DFT results

We ran DFT-PBEsol on polar orthorhombic HfO2 (space group 29) with cation-site Y at 6.25% and compensating O vacancies on 1.56% of the O sublattice (biaxially strained (-3%) (001) film, one Hf30Y2O63 special quasi-random supercell, monodomain state, direction 1 the long axis and direction 3 the polar axis, with P measured from fluorite) (remark: not checked against measurements) and found that its elastic constant C44 is 89 GPa, its elastic constant C55 is 94 GPa and its elastic constant C66 is 140 GPa.
When polar Pca2₁ HfO2 with cation-site fractions of 6.25% Si and 6.25% Ce (stress-free, one Hf28Si2Ce2O64 SQS, monodomain, 1 = long axis, 3 = polarization direction with fluorite as the nonpolar reference) is calculated with DFT-PBEsol (remark: not checked against measurements), the elastic constant C44 is 77 GPa, the elastic constant C55 is 50 GPa and the elastic constant C66 is 96 GPa.
We ran r2SCAN+rVV10 on polar Pca2₁ Hf0.5Zr0.5O2 with cation-site fractions of 6.25% Gd and 6.25% Ta (stress-free, one Hf14Zr14Gd2Ta2O64 SQS, monodomain, 1 = long axis, 3 = polarization direction with fluorite as the nonpolar reference) (remark: not checked against measurements) and found that its elastic constant C44 is 90 GPa, its elastic constant C55 is 90 GPa and its elastic constant C66 is 129 GPa.
When Pca2₁ ZrO2 with 12.5% Ti on the cation sites (stress-free, one Zr28Ti4O64 SQS, monodomain, 1 = long axis, 3 = polarization direction with fluorite as the nonpolar reference) is calculated with DFT-r2SCAN (remark: not checked against measurements), the elastic constant C44 is 77 GPa, the elastic constant C55 is 56 GPa and the elastic constant C66 is 102 GPa.
When polar orthorhombic (Pca21) ZrO2 with Al on 6.25% of the cation sites and compensating vacancies on 1.56% of the O sites (stress-free, one quasi-random Zr30Al2O63 cell, single domain, axis 1 the long one and 3 along the polarization as counted from fluorite) is calculated with DFT-PBEsol (remark: not checked against measurements), the elastic constant C44 is 61 GPa, the elastic constant C55 is 44 GPa and the elastic constant C66 is 89 GPa.
We ran r2SCAN+rVV10 on polar orthorhombic Hf0.5Zr0.5O2 (space group 29) with cation-site Yb at 18.8% and compensating O vacancies on 4.69% of the O sublattice (stress-free, one Hf13Zr13Yb6O61 SQS, monodomain, 1 = long axis, 3 = polarization direction with fluorite as the nonpolar reference) (remark: not checked against measurements; the polar phase is strongly distorted) and found that its elastic constant C44 is 71 GPa, its elastic constant C55 is 62 GPa and its elastic constant C66 is 88 GPa.
We ran DFT-PBEsol on polar orthorhombic (Pca21) Hf0.5Zr0.5O2 with Ge on 6.25% of the cation sites ((001) film at 0% biaxial strain, one quasi-random Hf15Zr15Ge2O64 cell, single domain, axis 1 the long one and 3 along the polarization as counted from fluorite) (remark: not checked against measurements) and found that its elastic constant C44 is 80 GPa, its elastic constant C55 is 67 GPa and its elastic constant C66 is 107 GPa.
When polar Pca2₁ ZrO2 with cation-site fractions of 6.25% Ca and 6.25% W (stress-free, one Zr28Ca2W2O64 SQS, monodomain, 1 = long axis, 3 = polarization direction with fluorite as the nonpolar reference) is calculated with DFT (LDA) (remark: not checked against measurements), the elastic constant C44 is 81 GPa, the elastic constant C55 is 85 GPa and the elastic constant C66 is 121 GPa.
We ran DFT (LDA) on polar orthorhombic (Pca21) ZrO2 with Ga on 6.25% of the cation sites and compensating vacancies on 1.56% of the O sites ((111) film at +2% biaxial strain, one quasi-random Zr30Ga2O63 cell, single domain, axis 1 the long one and 3 along the polarization as counted from fluorite) (remark: not checked against measurements) and found that its elastic constant C44 is 65 GPa, its elastic constant C55 is 41 GPa and its elastic constant C66 is 90 GPa.
We ran r2SCAN+rVV10 on polar Pca2₁ Hf0.5Zr0.5O2 with cation-site fractions of 3.12% Sc and 3.12% P (stress-free, one Hf15Zr15ScPO64 SQS, monodomain, 1 = long axis, 3 = polarization direction with fluorite as the nonpolar reference) (remark: not checked against measurements) and found that its elastic constant C44 is 87 GPa, its elastic constant C55 is 82 GPa and its elastic constant C66 is 118 GPa.
We ran DFT-r2SCAN on polar orthorhombic (Pca21) HfO2 with Mg on 3.12% of the cation sites and compensating vacancies on 1.56% of the O sites ((001) film at -2% biaxial strain, one quasi-random Hf31MgO63 cell, single domain, axis 1 the long one and 3 along the polarization as counted from fluorite) (remark: not checked against measurements) and found that its elastic constant C44 is 94 GPa, its elastic constant C55 is 98 GPa and its elastic constant C66 is 143 GPa.
We ran DFT-r2SCAN on Pca2₁ ZrO2 with 6.25% C on the cation sites (stress-free, one Zr30C2O64 SQS, monodomain, 1 = long axis, 3 = polarization direction with fluorite as the nonpolar reference) (remark: not checked against measurements) and found that its elastic constant C44 is 72 GPa, its elastic constant C55 is 67 GPa and its elastic constant C66 is 98 GPa.
When polar orthorhombic Hf0.5Zr0.5O2 (space group 29) with cation-site Gd at 6.25% and compensating O vacancies on 1.56% of the O sublattice (biaxially strained (-2%) (111) film, one Hf15Zr15Gd2O63 special quasi-random supercell, monodomain state, direction 1 the long axis and direction 3 the polar axis, with P measured from fluorite) is calculated with DFT-PBEsol (remark: not checked against measurements), the elastic constant C44 is 81 GPa, the elastic constant C55 is 81 GPa and the elastic constant C66 is 117 GPa.
We ran DFT-r2SCAN on polar orthorhombic (Pca21) Hf0.5Zr0.5O2 with Er on 6.25% of the cation sites and compensating vacancies on 1.56% of the O sites ((001) film at +2% biaxial strain, one quasi-random Hf15Zr15Er2O63 cell, single domain, axis 1 the long one and 3 along the polarization as counted from fluorite) (remark: not checked against measurements) and found that its elastic constant C44 is 79 GPa, its elastic constant C55 is 54 GPa and its elastic constant C66 is 90 GPa.
When FE-phase HfO2 (Pca21) with [Al] = 6.25% of cation sites, compensating [V_O] = 1.56% of O sites and the dopants filling consecutive cation c-planes one by one (mechanically free, Hf30Al2O63 cell, monodomain, long axis as 1, polarization as 3, sign of P taken from the fluorite reference) is calculated with DFT-PBEsol (remark: not checked against measurements), the elastic constant C44 is 79 GPa, the elastic constant C55 is 75 GPa and the elastic constant C66 is 119 GPa.
When polar orthorhombic ZrO2 (space group 29) with cation-site Sc at 6.25% and compensating O vacancies on 1.56% of the O sublattice (biaxially strained (-3%) (111) film, one Zr30Sc2O63 special quasi-random supercell, monodomain state, direction 1 the long axis and direction 3 the polar axis, with P measured from fluorite) is calculated with r2SCAN+rVV10 (remark: not checked against measurements), the elastic constant C44 is 83 GPa, the elastic constant C55 is 90 GPa and the elastic constant C66 is 124 GPa.